{"compound": "ordered Ge0.1Si0.9", "space_group": "R3m", "system": "biaxial ε_∥ = -3%, (0001) plane", "method": "Tersoff (force field)", "strain energy E_s [meV atom⁻¹]": 24.96, "mean in-plane normal stress in the tension-positive convention [GPa]": -6.767}
{"compound": "InN3ScY", "space_group": "P3m1", "system": "biaxial ε_∥ = -0.8%, (10-10) plane", "method": "GGA-PBEsol", "strain energy E_s [meV atom⁻¹]": 2.033, "mean in-plane normal stress in the tension-positive convention [GPa]": -3.138}
{"compound": "AlAs3GaIn", "space_group": "Imm2", "system": "-1% uniaxial deformation along [010]", "method": "PET-OMat-S (machine-learned potential)", "strain energy E_s [meV atom⁻¹]": 0.723, "uniaxial stress σ (positive in tension) [GPa]": -0.887}
{"compound": "HfSSe5Sn2", "system": "2D form, under an in-plane biaxial strain of +1.5%", "method": "r2SCAN meta-GGA", "strain energy E_s [meV atom⁻¹]": 4.773, "average in-plane stress σ_2D (+ tensile, − compressive) [N/m]": 1.208}
{"compound": "ordered Sc0.75Al0.125In0.125N", "space_group": "P2/m", "system": "ε = +1% along [010], all other strain components zero", "method": "PET-OMAD-S (machine-learned potential)", "strain energy E_s [meV atom⁻¹]": 1.359, "uniaxial stress σ (positive in tension) [GPa]": 3.910}
{"compound": "TlGaTe2", "space_group": "I4/mcm", "system": "-4.5% uniaxial strain along [001], other dimensions held", "method": "GGA-PBEsol", "strain energy E_s [meV atom⁻¹]": 14.56, "uniaxial stress σ (positive in tension) [GPa]": -3.613}
{"compound": "zinc-blende Sn0.5Ge0.5", "system": "biaxial ε_∥ = -3%, (001) plane", "method": "GFN1-xTB (tight binding)", "strain energy E_s [meV atom⁻¹]": 11.42, "mean in-plane normal stress in the tension-positive convention [GPa]": -2.214}
{"compound": "ordered Ta5Ge2.5Si0.5", "space_group": "Fmm2", "system": "+2.4% equibiaxial strain in (001), other strain components zero", "method": "MACE-MPA-0 (machine-learned potential)", "strain energy E_s [meV atom⁻¹]": 29.69, "mean in-plane normal stress in the tension-positive convention [GPa]": 11.15}
{"compound": "CuInP4Sn2", "space_group": "I-4", "system": "shear strain of +1.2% between the [100] and [001] directions", "method": "PET-OMAD-S (machine-learned potential)", "strain energy E_s [meV atom⁻¹]": 0.459, "shear stress component [GPa]": 0.521}
{"compound": "In2AlP2Sb", "space_group": "Imm2", "system": "+2% uniaxial strain along [001]", "method": "PET-MAD-S 1.6+D3(BJ) (machine-learned potential)", "strain energy E_s [meV atom⁻¹]": 1.625, "uniaxial stress σ (positive in tension) [GPa]": 1.030}
{"compound": "HMnO2", "space_group": "P2_1/c", "system": "ε = +3% along [100], all other strain components zero", "method": "PET-OMat-S (machine-learned potential)", "strain energy E_s [meV atom⁻¹]": 4.350, "uniaxial stress σ (positive in tension) [GPa]": 5.179}
{"compound": "zinc-blende BeSe", "space_group": "F-43m", "system": "+1.5% shear strain between [110] and [001]", "method": "PET-MAD-S 1.6 (machine-learned potential)", "strain energy E_s [meV atom⁻¹]": 0.924, "shear stress component [GPa]": 1.107}
{"compound": "4H-carborundum", "system": "+2.4% equibiaxial strain in (0001), other strain components zero", "method": "r2SCAN meta-GGA", "strain energy E_s [meV atom⁻¹]": 22.08, "mean in-plane normal stress in the tension-positive convention [GPa]": 13.54}
{"compound": "gray selenium (Se)", "system": "biaxial ε_∥ = -0.8%, (10-10) plane", "method": "vdW-DF-cx", "strain energy E_s [meV atom⁻¹]": 0.706, "mean in-plane normal stress in the tension-positive convention [GPa]": -0.545}
{"compound": "IMn2P", "space_group": "Cm", "system": "ε = -3% along [100], all other strain components zero", "method": "SevenNet-0 (machine-learned potential)", "remark": "doubtful: it relaxed to a cell whose proportions differ from the given one's by over 8%", "strain energy E_s [meV atom⁻¹]": 5.253, "uniaxial stress σ (positive in tension) [GPa]": -2.636}
{"compound": "GeO6SiTi", "space_group": "P2", "system": "biaxial ε_∥ = -1%, (001) plane", "method": "r2SCAN meta-GGA", "strain energy E_s [meV atom⁻¹]": 1.593, "mean in-plane normal stress in the tension-positive convention [GPa]": -1.343}
{"compound": "Ag2CuSn", "space_group": "P21/m", "system": "-1.2% biaxial strain in the (001) plane", "method": "PET-OMat-S (machine-learned potential)", "strain energy E_s [meV atom⁻¹]": 0.826, "mean in-plane normal stress in the tension-positive convention [GPa]": -0.580}
{"compound": "cubic barium metatitanate", "system": "biaxial ε_∥ = -1.2%, (001) plane", "method": "r2SCAN meta-GGA", "strain energy E_s [meV atom⁻¹]": 4.424, "mean in-plane normal stress in the tension-positive convention [GPa]": -4.440}
{"compound": "Bi2ITe", "space_group": "R-3m", "system": "biaxial ε_∥ = -1.2%, (0001) plane", "method": "PBE+D3(BJ)", "strain energy E_s [meV atom⁻¹]": 1.504, "mean in-plane normal stress in the tension-positive convention [GPa]": -0.570}
{"compound": "Ba2O6SnTi", "space_group": "P4/mmm", "system": "+1.6% equibiaxial strain in (001), other strain components zero", "method": "r2SCAN meta-GGA", "strain energy E_s [meV atom⁻¹]": 8.274, "mean in-plane normal stress in the tension-positive convention [GPa]": 5.911}
{"compound": "ordered In0.5Ga0.5Te0.5Se0.5", "space_group": "Ima2", "system": "+2% uniaxial deformation along [100]", "method": "GGA-PBEsol", "strain energy E_s [meV atom⁻¹]": 2.162, "uniaxial stress σ (positive in tension) [GPa]": 1.314}
{"compound": "C", "space_group": "Fd-3m", "system": "+3% biaxial strain in the (110) plane, other dimensions held", "method": "PBEsol+D3(BJ)", "strain energy E_s [meV atom⁻¹]": 36.37, "mean in-plane normal stress in the tension-positive convention [GPa]": 33.91}
{"compound": "C4DyLaNi2", "space_group": "Amm2", "system": "biaxial ε_∥ = +1.2%, (001) plane", "method": "SevenNet-l3i5 (machine-learned potential)", "strain energy E_s [meV atom⁻¹]": 2.361, "mean in-plane normal stress in the tension-positive convention [GPa]": 2.388}
{"compound": "O7ScSi2Y", "space_group": "C2", "system": "shear strain of +1.8% between the [010] and [100] directions", "method": "DFT-LDA", "strain energy E_s [meV atom⁻¹]": 0.723, "shear stress component [GPa]": 1.096}
{"compound": "N6Nb5", "space_group": "P6_3/mcm", "system": "+3.6% uniaxial deformation along [11-20]", "method": "PET-OMAD-S (machine-learned potential)", "strain energy E_s [meV atom⁻¹]": 15.19, "uniaxial stress σ (positive in tension) [GPa]": 12.44}
{"compound": "beta-stannous selenide", "system": "biaxial ε_∥ = -2%, (010) plane", "method": "DFT-LDA", "strain energy E_s [meV atom⁻¹]": 8.546, "mean in-plane normal stress in the tension-positive convention [GPa]": -2.751}
{"compound": "ordered ZnTe0.5Se0.5", "space_group": "P-4m2", "system": "biaxial ε_∥ = +1%, (100) plane", "method": "RPBE", "strain energy E_s [meV atom⁻¹]": 1.517, "mean in-plane normal stress in the tension-positive convention [GPa]": 0.837}
{"compound": "ordered In0.5Ga0.25Al0.25Sb", "space_group": "Pmm2", "system": "-1.5% uniaxial deformation along [010]", "method": "r2SCAN meta-GGA", "strain energy E_s [meV atom⁻¹]": 1.705, "uniaxial stress σ (positive in tension) [GPa]": -1.141}
{"compound": "anatase titanium(IV) oxide", "space_group": "I4_1/amd", "system": "biaxial ε_∥ = +1.5%, (001) plane", "method": "GFN1-xTB (tight binding)", "strain energy E_s [meV atom⁻¹]": 2.967, "mean in-plane normal stress in the tension-positive convention [GPa]": 3.105}
{"compound": "HfNb2VO8", "space_group": "Cmmm", "system": "+0.8% uniaxial strain along [001]", "method": "SevenNet-l3i5 (machine-learned potential)", "strain energy E_s [meV atom⁻¹]": 0.636, "uniaxial stress σ (positive in tension) [GPa]": 2.102}
{"compound": "Al2CoCu", "space_group": "P4/mmm", "system": "ε = +2.4% along [110], all other strain components zero", "method": "MACE-MPA-0 (machine-learned potential)", "strain energy E_s [meV atom⁻¹]": 5.591, "uniaxial stress σ (positive in tension) [GPa]": 5.836}
{"compound": "Mg2GeSiN4", "space_group": "Pc", "system": "+1.6% uniaxial strain along [100]", "method": "PET-MAD-S 1.6+D3(BJ) (machine-learned potential)", "strain energy E_s [meV atom⁻¹]": 2.370, "uniaxial stress σ (positive in tension) [GPa]": 4.381}